PBE run on orthorhombic intermetallic Fe₃PtPdNi (Amm2) finished: mean density of states in a window of roughly ±0.4 eV centred on E_F = 0.784 states/eV per atom, spin polarisation in the vicinity of the Fermi level = -51.87 %, largest local magnetic moment (spin contribution) = 2.916 μB
AM05 run on orthorhombic molybdenum chromium nitride (Mo₂CrN₃) (Cmc2₁), (001) in-plane biaxial strain of +2.4%, no out-of-plane cell relaxation finished: mean density of states in a window of roughly ±0.4 eV centred on E_F = 0.670 states/eV per atom
PBE+D3(BJ) run on trigonal Nb₄SSe₇ (P3m1), -1% biaxial strain parallel to (0001) (remark: doubtful) finished: mean density of states in a window of roughly ±0.4 eV centred on E_F = 0.685 states/eV per atom
r²SCAN run on monoclinic Zr₈CN₇ (C2/m), +3.6% [100] uniaxial strain finished: mean density of states in a window of roughly ±0.4 eV centred on E_F = 0.299 states/eV per atom
PBE run on NiS (Cmc21), on the lattice of MnS finished: mean density of states in a window of roughly ±0.4 eV centred on E_F = 1.361 states/eV per atom
r2SCAN+rVV10 run on orthorhombic Re₃SnS₄Se₄ (Pmm2) finished: mean density of states in a window of roughly ±0.4 eV centred on E_F = 0.291 states/eV per atom
LDA run on monoclinic TaSSe (P2/m) finished: mean density of states in a window of roughly ±0.4 eV centred on E_F = 0.455 states/eV per atom
AM05 run on trigonal titanium molybdenum aluminum carbide (Ti₃Mo₃Al₂C₄) (P3̄m1), P = 8 GPa (remark: doubtful: the average over energy may be far from the value at the Fermi level itself, and can even change the other way) finished: mean density of states in a window of roughly ±0.4 eV centred on E_F = 0.434 states/eV per atom
GFN1-xTB (tight binding) run on TaNbMo2S8 (Imm2) finished: mean density of states in a window of roughly ±0.4 eV centred on E_F = 0.419 states/eV per atom
PBEsol run on orthorhombic zirconium titanium germanide (ZrTiGe₂) (Pmma), -2% biaxial strain parallel to (001) finished: mean density of states in a window of roughly ±0.4 eV centred on E_F = 0.498 states/eV per atom, energy relative to the unstrained structure = 11.74 meV atom⁻¹, average in-plane stress (tensile positive) = -5.666 GPa
AM05 run on SnTe2 (Fd-3m), -3% biaxial strain in the (001) plane finished: mean density of states in a window of roughly ±0.4 eV centred on E_F = 0.598 states/eV per atom
PBEsol run on monoclinic tungsten titanium oxide (WTiO₄) (P2₁/c) finished: mean density of states in a window of roughly ±0.4 eV centred on E_F = 0.547 states/eV per atom